First-principles data

Within GGA-PBEsol, Ru5NiTi (P4/mmm) is found to have a bulk modulus of 250 GPa. Within GGA-PBEsol, Rb4TeHI (I4mm) is found to have a bulk modulus of 12 GPa. Within PET-OMAD-S (machine-learned potential), Zn3MgNa2KRbP4 (Cm) is found to have a bulk modulus of 29 GPa. Within vdW-DF, VAg3Te4 (P-43m) is found to have a bulk modulus of 18 GPa. Zn2MgRb2Se4 (C2/m) was studied in SevenNet-l3i5 (machine-learned potential), where its bulk modulus equals 26 GPa. Pt2AuCu (P4/mmm) was studied in PET-OMat-S (machine-learned potential), where its bulk modulus equals 176 GPa. Within PET-OMat-S (machine-learned potential), ZnCd4SeTe4 (R3m) is found to have a bulk modulus of 37 GPa. AgSO4 (I-4) was studied in MACE-MPA-0 (machine-learned potential) (remark: doubtful: it relaxed to a cell whose proportions differ from the given one's by over 8%), where its bulk modulus equals 16 GPa.